Simulation summary

Task: estimate the DFT (PBEsol) result for Hf3Sc5N8 (R-3m).
Answer: theoretical band gap 0.00 eV

Task: estimate the DFT (r2SCAN) result for Ga2As2Se3Te3 (P2/m) (-1% [010] uniaxial strain).
Answer: density of states within about 0.2 eV of the Fermi level 0.365 states/eV per atom, energy relative to the unstrained cell 0.695 meV/atom and uniaxial stress, positive in tension -0.653 GPa

Q: What does PBEsol+D3(BJ) give for C8O4Te2 (Pca2_1) (remark: doubtful: it includes the strain energy of another functional's geometry)?
A: The formation energy is 0.10 eV/atom.

Q: What does MACE-MPA-0 (machine-learned potential) give for FePtCo4 (Pmm2)?
A: The volume is 12.1 Å³/atom.

Task: estimate the PBEsol+DMFT result for InPt6Ni (P4/mmm).
Answer: theoretical band gap 0.00 eV

Q: What does LAK give for Bi2Ba5OTe (P4/mmm)?
A: The formation energy is -1.65 eV/atom.

Q: What does DFT (PBEsol) give for CuCsAs (C2/m) (biaxially strained by -1.5% in the (100) plane, cell otherwise fixed) (remark: doubtful: the k-mesh, or the interpolation on it, may be too coarse)?
A: The energy relative to the unstrained cell is 2.972 meV/atom and the mean in-plane stress, positive in tension is -1.017 GPa.

Q: What does rSCAN give for Mg2Mn2S3Se (R3m) (remark: not the ground state)?
A: The magnetic moment is 1.25 μB/atom.

Task: estimate the MACE-MPA-0 (machine-learned potential) result for AgCu3Sn3 (I4mm) (remark: without LO-TO splitting).
Answer: highest zone-center phonon 153 cm-1

Q: What does DFT (PBEsol) give for PbSnFe (Ima2)?
A: The lattice constant a is 5.351 Å, the lattice constant b is 6.628 Å, the lattice constant c is 6.618 Å, the density is 10.80 g/cm³ and the mean distance to the nearest neighbour is 2.755 Å.

Task: estimate the r²SCAN+D3(BJ) result for Ga2TeS (P-3m1) (+1.6% uniaxial strain along [1-100]).
Answer: energy relative to the unstrained cell 1.705 meV/atom and uniaxial stress, positive in tension 1.383 GPa

Task: estimate the DFT (PBEsol) result for Li2ZnBr2I2 (P1) (+1% uniaxial strain along [010]).
Answer: volume 30.1 Å³/atom

Q: What does DFT (r2SCAN) give for CrFeCo4Al2 (R-3m)?
A: The elastic constant C13 is 93.68 GPa, the elastic constant C33 is 431.8 GPa, the elastic constant C44 is 100.1 GPa, the largest spin moment on one atom is 2.926 μB, the Poisson's ratio (Hill average) is 0.263 and the longitudinal speed of sound in a polycrystal is 7.049 km/s.

Task: estimate the DFT (PBEsol) result for Mn4GeC2As (P-6m2).
Answer: density of states within about 0.2 eV of the Fermi level 0.612 states/eV per atom, spin polarisation near the Fermi level -27.39 % and largest spin moment on one atom 1.677 μB

Q: What does DFT (PBEsol) give for InAlPSb (P-4m2) (on the lattice of GaAlPSb)?
A: The bulk modulus is 93 GPa.

Task: estimate the DFT (r2SCAN) result for ordered Cd0.75Mg0.25O (Cmmm).
Answer: formation energy -1.64 eV/atom